Computed values

Q: What does PBEsol on HSE06 geometries give for In on Hf's site next to Si on Hf's site in monoclinic HfO2 in P21/c (charge 0, spin 1/2, about C1 symmetry) (remark: a lower, rearranged state exists)?
A: The total spin-up minus spin-down population of the Hf atoms is -0.01 electrons, the total spin-up minus spin-down population of the In atoms is 0.00 electrons, the total spin-up minus spin-down population of the O atoms is 1.01 electrons and the total spin-up minus spin-down population of the Si atoms is 0.00 electrons.

Q: What does DD-PBE0 on HSE06 geometries give for the (La_Zr + La_Zr) complex in ordered Hf₀.₅Zr₀.₅O₂ in Pc, monoclinic (spin-1/2 center of approximate C1 symmetry in the -1 charge state, polar o-phase, Hf and Zr ordered on alternate (001) planes) (remark: this charge is never the stable one)?
A: The total spin-up minus spin-down population of the Hf atoms is 0.00 electrons, the total spin-up minus spin-down population of the La atoms is 0.03 electrons, the total spin-up minus spin-down population of the O atoms is 0.99 electrons and the total spin-up minus spin-down population of the Zr atoms is -0.02 electrons.